Simulation summary

Ir2In2Ga intermetallic (Immm) by DFT-r2SCAN → formation energy -0.4 eV atom⁻¹
bismuth iron titanium oxide Bi2FeTiO6 (C2/c) by r2SCAN+U → formation energy -2.0 eV atom⁻¹
calcium tin oxide CaSnO3 (P21/c) by DFT-r2SCAN → formation energy -2.4 eV atom⁻¹
nickel titanium tantalum oxide NiTiTaO6 (P42nm) by r2SCAN+U → formation energy -2.6 eV atom⁻¹
mercury cadmium fluoride HgCd3F8 (Pm-3m) by DFT-r2SCAN → formation energy -2.3 eV atom⁻¹
Au5Al3 intermetallic (P4/mmm) by DFT-r2SCAN → formation energy -0.3 eV atom⁻¹
Cs3B3O4(OH)4·2H2O (Cmc21) by DFT-r2SCAN → formation energy -1.8 eV atom⁻¹
barium copper plutonium oxide Ba3CuPu2O9 (C2/m) by DFT-r2SCAN → formation energy -2.8 eV atom⁻¹
HfAuGa (F-43m) by DFT-r2SCAN → formation energy -0.6 eV atom⁻¹
V3NiPt4 intermetallic (Pmmm) by DFT-r2SCAN → formation energy -0.5 eV atom⁻¹
rubidium molybdenum bromide RbMoBr6 (C2/c) by r2SCAN+U+rVV10 → formation energy -0.9 eV atom⁻¹
Cs2RbTiCl6 (C2/m) by r2SCAN+U+rVV10 → formation energy -2.2 eV atom⁻¹
cesium americium selenide CsAmSe2 (R-3m) by r2SCAN+rVV10 → formation energy -1.8 eV atom⁻¹
Co4CuGa5 intermetallic (P4/mmm) by DFT-r2SCAN → formation energy -0.1 eV atom⁻¹
Sc3Mn2Ga6 (Pnma) by DFT-r2SCAN → formation energy -0.5 eV atom⁻¹
Tl5Po2Cl (I4/mcm) by r2SCAN+rVV10 → formation energy -0.5 eV atom⁻¹
Nb5Ni (Cmmm) by DFT-r2SCAN → formation energy 0.0 eV atom⁻¹
Y2CoIrGa intermetallic (Imm2) by DFT-r2SCAN → formation energy -0.6 eV atom⁻¹
Ti6ON (P-31c) by DFT-r2SCAN → formation energy -1.3 eV atom⁻¹
Co2Ge3O8 (C2/m) by r2SCAN+U → formation energy -1.7 eV atom⁻¹
Mg4Ni5Sn6 intermetallic (R3m) by DFT-r2SCAN → formation energy -0.2 eV atom⁻¹
TiMo5 intermetallic (C2/m) by DFT-r2SCAN → formation energy -0.1 eV atom⁻¹
Rh5In6 intermetallic (Immm) by DFT-r2SCAN → formation energy -0.5 eV atom⁻¹
TaFe2 intermetallic (Fd-3m) by DFT-r2SCAN → formation energy -0.1 eV atom⁻¹ [measured: TaFe2 (P63/mmc): formation enthalpy = -13.8 kcal/mol (298 K)]